Calculated properties

crystal  space group  case  functional  density of states within about 0.4 eV of the Fermi level [states/eV per atom]
Nb2Pt3S8Se2  P-3m1  -  optB88-vdW  0.358
MgIrP  P31m  -  HSE06  0.159
Mg4Pd2Sn5  P2/m  neutral Mg interstitial, 33-atom cell  HSEsol  0.329
Zr3IrRh2Zn3  P31m  neutral rhodium monovacancy (V_{Rh}), cell size N_atoms = 27  optB88-vdW  0.760